Calculations on a W atom (bonded to 4 N, and to 3 N of the surface) of intact adsorbed W(NtBu)2(NMe2)2 on clean β-Si3N4(0001) surface (adsorbed at an areal density of 0.67/nm²) with r2SCAN+rVV10 (remark: the surface is metastable, as it has a lower form; partly dissociated, with a bond stretched by over 18%) yield a d_min(W–N) of 1.77 Å, a d_max(W–N) of 2.41 Å, a distance from W to the nearest surface N atom of 2.34 Å, a max. W-N bond length (adsorbate-substrate) of 2.43 Å and a height relative to the topmost heavy atom of the surface before adsorption of 1.1 Å.